First-principles data

| formula | symmetry | case | functional | remark | surface energy σ [J m-2] |
|---|---|---|---|---|---|
| Y$_{2}$Sc$_{5}$N$_{7}$ | C2/m | (001) surface plane, 14.3 Å thick | HSE06 | - | 1.8 |
| Ti2WAl | Fm-3m | (110) surface, 11.1 Å film | HSE06 | doubtful: it includes the strain energy of another functional's geometry | 2.5 |
| Mg$_{2}$LaPt$_{2}$ | I4/mmm | (100) surface plane, 6.1 Å thick | r²SCAN | - | 1.1 |
| WCr | P4/nmm | (001) surface plane, 6.0 Å thick | MS-PBEl | doubtful: it includes the strain energy of another functional's geometry | 4.0 |
| EuAuAs | P6$_{3}$/mmc | (11$\bar{2}$0) surface plane, 8.8 Å thick | HISS | doubtful: it includes the strain energy of another functional's geometry | 0.9 |
| yttrium pentaphosphide | P2$_{1}$/m | (001) surface plane, 10.3 Å thick | r2SCAN+rVV10 | - | 1.7 |
| Ni$_{2}$CuAl | I4/mmm | (100) surface plane, 7.4 Å thick | r²SCAN | - | 2.3 |
| Hf6N5 | C2/m | (110) surface, 13.7 Å film | PET-MAD-S 1.6 (machine-learned potential) | - | 2.6 |
| TaRuAu | I4mm | (100) surface plane, 13.2 Å thick | PBEsol | - | 2.7 |
| ScPb$_{2}$BiO$_{6}$ | P2$_{1}$/c | (010) surface plane, 5.8 Å thick | N12 | doubtful: it includes the strain energy of another functional's geometry | 0.6 |
| CaLa4Te5 | I4/mmm | (100) surface, 9.0 Å film | HSE06 | doubtful: it includes the strain energy of another functional's geometry | 0.7 |
| PdNiGe$_{2}$ | P2$_{1}$/m | (010) surface plane, 7.0 Å thick | MACE-MPA-0 (machine-learned potential) | - | 1.1 |